the gas-phase reaction WCl5(OiPr) → WCl5 + OiPr was studied in a collision-limit estimate on ωB97M(2)//PBE0-D3(BJ) (remark: not checked against measurements; spin-orbit coupling is treated only roughly), where its log10 of the upper-bound first-order rate constant (s⁻¹) in the high-pressure limit at 200 °C equals -13.3, its log10 of the upper-bound first-order rate constant (s⁻¹) in the high-pressure limit at 300 °C equals -7.6 and its log10 of the upper-bound first-order rate constant (s⁻¹) in the high-pressure limit at 400 °C equals -3.6.
WCl6 adsorbed at the bare (110) facet of RuAl (not dissociated, surface concentration 1.00E14 cm-2) was studied in r2SCAN+rVV10 (remark: at best metastable, as a reacted form is lower in r2SCAN+rVV10), where its surface deformation energy equals 0.16 eV, its adsorbate distortion energy equals 0.42 eV, its interaction energy of the deformed adsorbate and surface equals -3.57 eV and its nonlocal dispersion contribution to the adsorption energy equals -0.64 eV.
Within r2SCAN + T-matrix and Boltzmann transport, a Gd-for-In substitution in InP (uncharged defects, concentration 1×10^20 cm^-3) (remark: this method missed its lab check) is found to have a κph at T = 200 K of 33.8 W/(m·K), a κph at T = 400 K of 18.8 W/(m·K) and a κph at T = 600 K of 13.0 W/(m·K).
Within HSE06 on r2SCAN+rVV10 geometries, HfO2:Al,Nb (6.25 and 6.25 cat%, respectively) in the monoclinic P21/c phase (zero stress, one Hf28Al2Nb2O64 special quasirandom structure (SQS)) (remark: not checked against measurements) is found to have a calculated electronic band gap (counting any defect levels) of 4.5 eV.
an adatom of Sn on free-standing monolayer GaS was studied in HSE (remark: not checked against measurements), where its binding energy of the free neutral atom to the sheet (positive if bound) equals 0.48 eV.
Within PBE0-D3(BJ), the gas-phase reaction SbMe2(OSiMe3) → SbMe2 + OSiMe3 is found to have a Sb-O bond distance to the departing ligand in the reactant complex of 1.969 Å, a total Wiberg-Mayer bond order to the leaving ligand of 0.72, a relaxed force constant of the dissociating bond of 298 N/m, a Q_Bader(L), L = leaving ligand, reactant geometry of -0.66 e and an unrelaxed electronic dissociation energy of 362 kJ mol⁻¹.
Within r2SCAN+rVV10, a free-standing (100) film of 8 cation layers cut from tetragonal (P42/nmc) ZrO2 (indexed on a 3.6 × 3.6 × 5.2 Å cell, with 1 × (O added as a peroxide) on each face per 37 Å² cell) (remark: not checked against measurements; it may have no barrier to the lower form; only metastable) is found to have an average bond length d_avg of surface O coordinated to 2 metal atoms of 2.00 Å, a mean Bader charge qB of μ_2-O at the surface of -1.25 e, an average bond length d_avg of surface O coordinated to 3 metal atoms of 2.12 Å, a mean Bader charge qB of μ_3-O at the surface of -1.31 e, a mean bond length of peroxide O bound to 2 cations (at the surface) of 2.22 Å and a mean Bader charge of peroxide O bound to 2 cations (at the surface) of -0.68 e.
the reaction cyclo[CH(SiH2)CHCHCHCH]* → (Cp)* + SiH2* on Si-terminated tetragonal MoSi2(112) was studied in rev-vdW-DF2 (remark: not checked against measurements; the surface itself rearranges), where its reaction energy with each species adsorbed separately equals 0.32 eV.
(2,4-dimethylpentadienyl)(ethylcyclopentadienyl)ruthenium adsorbed on a full inhibitor layer of 3-hexyne (bound by hexyne → C6H9* + ½ H2; 2.8 per nm²) on clean TiN(100) (supercell area of 1.78 nm²) was studied in transition-state theory on optB88-vdW//r2SCAN+rVV10 (remark: not checked against measurements; with estimated vibrations), where its Arrhenius activation energy for molecular desorption (250 °C) equals 0.93 eV, its log10 k_des (k_des in s⁻¹) for desorption of the intact molecule at 150 °C equals 7.7, its log10 k_des (k_des in s⁻¹) for desorption of the intact molecule at 250 °C equals 9.9 and its log10 k_des (k_des in s⁻¹) for desorption of the intact molecule at 350 °C equals 11.3.
an unsupported MgO(110) film (NaCl structure, Fm-3m, 5 cation layers) (clean surface) was studied in HSE06 on r2SCAN+rVV10 geometries (remark: not checked against measurements), where its E_surf (mean of both faces) equals 2.4 J/m2, its energy relative to the bulk rock salt (Fm-3m) phase equals 750.3 meV per cation and its absolute electrostatic potential energy difference between the vacuum regions on either side of the slab equals 0.00 eV.
the appearance of O⁺ from gaseous Ge(O)H2 under electron impact (co-products: GeH2 + 2 e⁻) was studied in B2GP-PLYP-D3(BJ)//ωB97X-D3(BJ) (remark: not checked against measurements), where its 0 K thermochemical threshold energy equals 18.27 eV.
gaseous NbFCl2 (name: dichlorofluoroniobium) was studied in ωB97M-V//ωB97X-D3(BJ), where its multiplicity of the electronic ground state equals 3.
Within r2SCAN with HSE06 band edges, a Sb-for-Ge substitution in ordered Ge0.25Si0.75 [P-4m2, tetragonal] (atomically ordered alloy) (remark: a further charge may be stable; this method missed its lab check) is found to have a maximum stable charge state of 1 e and a lowest thermodynamically stable charge state of 0.00 e.
LiAu3Sn4 [P63mc, hexagonal] (after r2SCAN structural relaxation) was studied in PBEsol + Boltzmann transport with a constant mean free path (remark: not checked against measurements), where its transverse orbital magnetoresistance Δρ/ρ at Bλ = 100 T nm (averaged over three axes) equals 1.9 %, its transverse orbital magnetoresistance Δρ/ρ at Bλ = 1000 T nm (averaged over three axes) equals 44 %, its longitudinal orbital MR ratio [ρ(B) − ρ(0)]/ρ(0) at Bℓ = 100 T nm, three-axis mean equals 0.68 % and its longitudinal orbital MR ratio [ρ(B) − ρ(0)]/ρ(0) at Bℓ = 1000 T nm, three-axis mean equals 10 %.
Within r²SCAN, an O atom (bonded to 4 Zn at 1.97 to 2.02 Å) in amorphous In-Zn oxide (In:Zn = 1:3) (defect-free, quenched sample 3) (remark: such values missed their lab check; a learned potential made the glass) is found to have a ¹⁷O quadrupolar coupling constant C_Q of -2.21 MHz and an EFG asymmetry parameter η of 0.41.
the Ta_Nb defect at the (11-20) 180° domain wall in R3c LiNbO3 (Y-wall geometry, charge state 0, defect at (0, 0, 0) in the paraelectric parent's rhombohedral setting, one defect per 82 Å² of wall area) was studied in PBEsol on r2SCAN+rVV10 geometries (remark: not checked against measurements), where its migration barrier for the domain-wall step through the defect, easier direction equals 0.145 eV, its Ea for the wall step through the defect, harder direction equals 0.146 eV, its highest overall energy barrier for domain-wall motion past the defect in the easier direction equals 0.204 eV, its overall activation energy for the domain wall to cross the defect, harder direction equals 0.205 eV and its DW migration barrier, defect-free, same wall area equals 0.172 eV.
Within one-shot HSE06 on r2SCAN+rVV10 orbitals and geometries, a free-standing (100) film of 8 cation layers cut from tetragonal (P42/nmc) HfO2 (indexed on a 3.6 × 3.6 × 5.2 Å cell, with 1 × (O replaced by NH) on each face per 37 Å² cell) (remark: not checked against measurements; the film left that phase as it relaxed, and what it became depends on the search; sensitive to the arrangement of H; the k-mesh can miss a band edge) is found to have an IP (average of both sides) of 5.94 eV, an average electron affinity (EA) of the top and bottom surfaces of 1.05 eV and a calculated electronic band gap (counting any surface states) of 4.9 eV.
gas-phase negative ion formation via e⁻ + SnF2Br → SnF2⁻ + Br was studied in r2SCAN-D4//ωB97X-D3(BJ) (remark: not checked against measurements), where its 0 K thermochemical threshold energy equals 0.16 eV.
Within rev-vdW-DF2, the reaction CoCp(CO)* → Co(Cp)* + CO* on Al/Co-terminated CoAl(110) (remark: this method missed its lab check) is found to have an activation energy from the adsorbed reactant of 0.22 eV.
An In atom (neighbours O at 2.10, 2.10, 2.16, 2.17, 2.21 and 2.45 Å; nearest metal Ga at 3.06 Å; 5.3 Å from the defect) at an O vacancy holding one H (charge 0; as H on metal; the missing O was bonded to 2 In, 1 Ga and 1 Zn; nearest metals In at 1.9 Å, In at 2.1 Å, Zn at 2.2 Å, Ga at 3.3 Å and Ga at 3.4 Å) in amorphous InGaZnO4 was studied in LAK on r2SCAN geometries (remark: not checked against measurements; a learned potential made the glass; it may ionize in a larger cell; the isotropic part lacks core polarization; this form is never the stable one in HSE06), where its ¹¹⁵In isotropic hyperfine coupling constant equals 102 MHz, its weakest principal hyperfine coupling to the indium-115 nucleus equals 100 MHz, its second-strongest principal hyperfine coupling to the indium-115 nucleus equals 100 MHz and its principal value of A(¹¹⁵In) with the largest magnitude equals 105 MHz.
A C atom (bonded to H and 2 C, and to Ir of the surface) of intact adsorbed acetylacetone (enol) on clean (111) surface of iridium (coverage 0.98 × 10¹⁴ cm⁻²) was studied in r2SCAN ΔSCF on r2SCAN+rVV10 geometries (remark: its lab check passed, but had no case like this), where its binding energy of the C 1s photoemission line (zero at the Fermi level, calibrated using one measured line) equals 284.18 eV.
4H-SiC (P63mc) with Sb on 2.78% of the C sites (1.3×10²¹ cm⁻³) (periodic array of neutral dopants, site beside 4 Si (hexagonal), at the undoped r2SCAN lattice, site symmetry 3m, no spin-orbit coupling) was studied in TASK on r2SCAN geometries (remark: not checked against measurements; another form is close in energy, and other methods may prefer it), where its shift of the lowest split CBM level upon doping equals -0.282 eV, its spectral weight carried by the lowest level arising from the conduction-band-edge splitting equals 76 %, its change in energy on doping of the second-lowest level arising from the conduction band edge splitting equals 0.041 eV and its spectral weight (split conduction band edge, 2nd-lowest level) equals 15 %.
the anatase modification of TiO2 ((112)-oriented film under -1% biaxial strain, space group C2/c, axes of the ideal anatase cell with a ≤ b, single domain, 0 K, constant strain) was studied in GGA-PBEsol (remark: the same calculation in r2SCAN+rVV10 missed its lab check), where its lowest eigenvalue of ε(0) equals 28.6, its principal static dielectric constant ε2 (ε1 ≤ ε2 ≤ ε3) equals 58.1 and its max. principal static k-value equals 62.5.
Within r²SCAN, an O atom (bonded to 1 In and 2 Ga; 2.40 Å from the defect) at an O vacancy holding two H (charge 0; as two H on metals; the missing O was bonded to 2 In, 1 Ga and 1 Zn; nearest metals In at 1.8 Å, Ga at 2.1 Å, Zn at 2.4 Å, In at 2.4 Å and In at 3.4 Å) in a-InGaZnO (In:Ga:Zn = 2:3:1) (remark: not checked against measurements; a learned potential made the glass; with the core hole its sign may differ) is found to have an initial-state contribution to the O 1s binding energy shift from the average over O atoms in the defect-free film of 0.18 eV and an initial-state O 1s core-level shift (CLS) from the same atom's binding energy in the pristine structure of 0.01 eV.